compound, symmetry, system, theory, result
discandium carbide, P-3m1, "W_Sc center, 1 out of 18", HSE06 hybrid DFT, substitution energy 1.45 eV
GeGaSbSe, P3m1, "sheet, N = 2 layers", HSE06+D3, mean electron mass 0.15 electron masses
CoPdZn2, P4/mmm, "(110) surface, 8.2 Å film", PET-OMat-S (machine-learned potential), surface energy 1.38 J/m²
BaCoSi2, Pmmn, "(1 0 0) slab, 9.7-Å-thick slab", vdW-DF3-opt1, work function 3.22 eV
V2AuS4, Imm2, "(110) surface, 6.1 Å film", r2SCAN meta-GGA, work function 5.00 eV
Mg3Y3PtSi2, P-62m, "(10-10) slab, 6.2-Å-thick slab", HSE06 hybrid DFT, work function 2.95 eV
2H-copper aluminum oxide, P63/mmc, "Ru_Al center, dopant: Ru, 12.5%", DFT (PBEsol), calculated widest gap near the Fermi level 1.188 eV; calculated gap between filled and empty levels 0.000 eV
Ti2W, I4/mmm, "(1 1 0) slab, 6.8-Å-thick slab", HSE06 hybrid DFT, work function 4.70 eV